Task: estimate the r²SCAN+D4 result for rhombohedral Bi2AuTe5 (R-3m).
Answer: magnetic moment per atom 0.00 μB/atom